Simulation summary

Formula & Space group & Case & Functional & Remark & Result \\
\hline
wurtzite AlN with Zn on 16.7% of the cation sites and Ti on 16.7% of the cation sites & - & (0001) film at -1% biaxial strain, one quasi-random Al32Zn8Ti8N48 cell, uniform polarization reversal through the layered hexagonal structure & r2SCAN+rVV10 & - & average anion displacement relative to the cations 1.219 Å; average dynamical charge per anion along the switching path -2.95 e \\
the reaction Ru(PhEt)(chd)* → Ru(PhEt)* + chd* on Ru(10-15) precovered with 5.9 O per nm² & - & 1.69 nm² cell, PhEt: ethylbenzene, chd: 1,3-cyclohexadiene & harmonic transition-state theory on r2SCAN+rVV10//rev-vdW-DF2 & the same calculation in rev-vdW-DF2 missed its lab check on clean surfaces' barriers; a bond is so stretched that an adsorbate may be little more than its pieces; the layer rearranges into a higher form than its reference, and a lower one may exist; the barrier may be far too high, as the path may not begin at the reactant's lowest pose; the search may have missed a lower arrangement of the layer; only an estimate, as no saddle converged; may be too fast, as any rise to the separated fragments isn't counted & log10 of the forward rate coefficient in s⁻¹ at 200 °C 3.1; log10 of the forward rate coefficient in s⁻¹ at 300 °C 5.1; log10 of the forward rate coefficient in s⁻¹ at 400 °C 6.6 \\
clean C54 TiSi2(001) surface & - & W atom (in Cl4W; bonded to 4 Cl, and to 2 Si and 2 Ti of the surface) of reacted WCl5 (split into Cl4W (on Si and Ti) and Cl (on Ti)), adsorbate coverage of 0.64 per nm² & RPBE ΔSCF on r2SCAN+rVV10 geometries & its lab check passed, but had no case like this; the thin slab distorts; the surface is metastable, as it has a lower form; its calibration, in a metal, may not carry over; other products may be lower; about the mean of a spin-split line; less sure for a transition metal in a compound & EB(W 4f7/2) (EF = 0, calibrated to one experimental line) 31.64 eV \\
tetragonal ZrO2 (zirconium(IV) oxide) & P4_2/nmc, #137 & tetragonal cell, [110] tension, otherwise stress-free & DFT (PBEsol) & past the first instability in r2SCAN & σ_true (tension, ε = 48.8%) 94.2 GPa; σ_true (tension, ε = 50%) 93.3 GPa; σ_true (tension, ε = 52.5%) 93.1 GPa; σ_true (tension, ε = 55%) 91.6 GPa \\
thermal atomic layer deposition of Mo on Mo(110) from Mo(CH2CHCHCH2)3 and CH3CH(CH3)OH, with Mo(CH2CHCHCH2)3 dosed first & - & doses: 10 Pa for 2 s then 100 Pa for 10 s, with 5 s purges & a mean-field microkinetic model on r2SCAN+rVV10//rev-vdW-DF2 (worse than guessing on published processes) & this model missed its lab check; the precursor already loosens a ligand as it lands; the model has no sink for the precursor's carbon, so any that stays limits growth; no growth of Mo, with solid MoC favoured; that may be false, as this functional puts deposition too far uphill & net growth per cycle of molybdenum at a deposition temperature of 200 °C 0.00 atoms/nm² \\
amorphous In-Ga-Zn oxide (In:Ga:Zn = 1:4:1) & - & O atom (bonded to 2 Ga and 1 Zn; 3.68 Å from the defect) at interstitial H (charge +1; as a hydroxyl; nearest metals Ga at 2.3 Å, Zn at 2.3 Å, Ga at 2.4 Å, Ga at 2.5 Å and In at 2.8 Å) & HSE06 on r2SCAN geometries & such values missed their lab check; a learned potential made the glass & ¹⁷O quadrupole coupling constant (C_Q) 5.91 MHz \\
wurtzite GaN & P63mc & B on Ga's site next to In on Ga's site, charge +1, spin 1/2, about C1 symmetry, nucleus: Ga with 4 N at 1.91 to 1.93 Å, 1.93 Å from the atom with the most spin & hybrid DFT (HSE06) & the isotropic part lacks core polarization & gallium-69 contact hyperfine constant -97.1 MHz; ⁶⁹Ga anisotropic hyperfine parameter b (A∥ = a + 2b) -0.71 MHz \\
a 3-atom Co cluster on TiN(111), with a full layer of NH in the places of the next N & - & lowest form found, unreacted with the surface & r2SCAN+rVV10 & this method missed its lab check; rests on an intact structure that is metastable against reacting with the surface; an idealized termination & Eb = (E_slab + n E_atom − E_cluster/slab)/n 3.37 eV \\
H-passivated Ge(111) surface with one H bonded to each top-layer Ge & - & band of the umbrella of CH3 bonded to N (mixed with the antisymmetric deformation of CH3 bonded to N; 6 modes per cell) at the reacting site after the step Ge-H* + Hf(NMe2)4 → Ge-Hf(NMe2)3* + HNMe2, cell area 1.2 nm² & r2SCAN+rVV10 & the product may have lower forms & intensity-weighted band centre (harmonic) 1445 1/cm; ν̃_harm with H replaced by ²H 1100 1/cm \\
a-In–Ga–Zn–O with cation ratio In:Ga:Zn = 1:1:4 & - & O atom (bonded to 1 Ga and 2 Zn; 3.15 Å from the defect) at an O vacancy with one H 4.2 Å away (charge -1; as H on metal; the missing O was bonded to 1 In and 3 Zn; the metals nearest to the vacant site are Ga at 1.5 Å, In at 1.8 Å, Zn at 2.5 Å, Zn at 2.6 Å and Zn at 3.3 Å) & DFT (r2SCAN) & such values missed their lab check; a learned potential made the glass; metals trap two of the electrons, and in HSE06 such forms are almost never as stable as charge +1 & ¹⁷O quadrupole coupling constant (C_Q) 4.90 MHz; asymmetry ηQ of the quadrupole coupling tensor 0.73 \\
AlP (F-43m) at a substitutional O doping level of 7.6×10²⁰ cm⁻³ (P-site dopant fraction x = 3.12%) & - & periodic impurity array (q = 0), undoped r2SCAN latt. params., site sym. 3m, w/o SOC & LAK on r2SCAN geometries & not checked against measurements & VBM energy of the doped crystal relative to the pristine VBM, after alignment at the host cores -0.022 eV; Bloch character retained by the valence band edge 91 %; O character of the VBM 0.5 %; VBM spin splitting (minority − majority) 0.010 eV; CBM energy of the doped crystal relative to the pristine CBM, after alignment at the host cores 0.020 eV; remaining spectral weight at the bottom of the conduction band 85 % \\
amorphous indium gallium oxide with an atomic In:Ga ratio of 1:1 & - & O atom (bonded to 1 In and 3 Ga; 3.16 Å from the defect) at an O vacancy (charge 0; the missing O was bonded to 3 In and 1 Ga; nearest metals Ga at 1.6 Å, In at 2.1 Å, In at 2.3 Å, In at 2.6 Å and In at 3.2 Å) & HSE06 on r2SCAN geometries & such values missed their lab check; a learned potential made the glass & ¹⁷O quadrupole coupling constant (C_Q) -1.69 MHz \\